1. Hg2CdMgS4 in I-42m: DFT-HSE06 computed band gap 1.69 eV